Ag2TlAsS4 [I222], (010) surface, 10.2 Å film by r2SCAN meta-GGA => theoretical bandgap 1.3 eV
CuGaO4Sn2 [C2/m] by HSE06 hybrid DFT => theoretical bandgap 1.9 eV
Cl4KOOs [P-1] by rev-vdW-DF2 (remark: doubtful: it relaxed to a cell whose proportions differ from the given one's by over 8%) => theoretical bandgap 0.0 eV
AsCa2H [P4/nmm], (100) facet, film thickness 6.5 Å by HSE06 hybrid DFT => theoretical bandgap 2.1 eV
Cu3NiPt2 [C2/m] by HSE12s => theoretical bandgap 0.0 eV
LaPd6Te2 [I4mm] by DFT (PBEsol) => theoretical bandgap 0.0 eV
ordered Mg0.5Cd0.5Te [R3m] by mBEEF => theoretical bandgap 1.8 eV
α-CsReO4 [I41/amd], (001) surface, 14.7 Å film by BLYP => theoretical bandgap 4.2 eV
HfMgZn, film with its surfaces parallel to the (100) planes, ~8 Å thick by HSE06 hybrid DFT => theoretical bandgap 0.0 eV
Rh5SrY4 [P4/mmm], (110) facet, film thickness 9.6 Å by r2SCAN meta-GGA => theoretical bandgap 0.0 eV
Ti3FeRh2 [P4/mmm], (110) surface, 6.2 Å film by HSE06 hybrid DFT => theoretical bandgap 0.0 eV
AsISr2, film with its surfaces parallel to the (11-20) planes, ≈9-Å-thick layer with the outermost As substituted by N, indices in the ordered crystal's lattice basis by HSEsol => theoretical bandgap 1.6 eV
Ti4NiCu [P4/mmm] by r2SCAN+rVV10 => theoretical bandgap 0.0 eV
Mo3PtSSe3Te4 [Cm] by HSE06 hybrid DFT => theoretical bandgap 0.0 eV
CuHg3Co4S8 [R-3m] by DFT (PBEsol) => theoretical bandgap 0.0 eV
GaLa2N3 [C2/c], (001) facet, film thickness 5.9 Å by HSE06 hybrid DFT => theoretical bandgap 2.3 eV
RuTi2 [I4/mmm], (100) facet, film thickness 4.6 Å by HSE06 hybrid DFT => theoretical bandgap 0.0 eV
Al5CoNiTi [I4mm] by HSE06 hybrid DFT => theoretical bandgap 0.0 eV
cesium tribromide (CsBr3) [Pnma], (001) facet, film thickness 14.3 Å by HSE06 hybrid DFT => theoretical bandgap 3.5 eV
Zr2TiO6 [P42/mnm] by HISS => theoretical bandgap 5.0 eV
CoFe8 [I4/mmm], (100) facet, film thickness 8.4 Å by r2SCAN meta-GGA => theoretical bandgap 0.0 eV
Hf2Si2W [P4/mbm] by MS-PBEl => theoretical bandgap 0.0 eV
Al3CuNi, film with its surfaces parallel to the (11-20) planes, approximately 8 Å thick, with In on the outermost Al sites by HSE06 hybrid DFT => theoretical bandgap 0.0 eV
AsTeY [Pnma], (001) facet, film thickness 6.0 Å by HSE06 hybrid DFT => theoretical bandgap 0.0 eV